First-principles data

RPBE//rev-vdW-DF2 gives CH3NH* dissociation into CH3* and NH* on Cu(111) an activation barrier from the adsorbed reactant of 1.77 eV.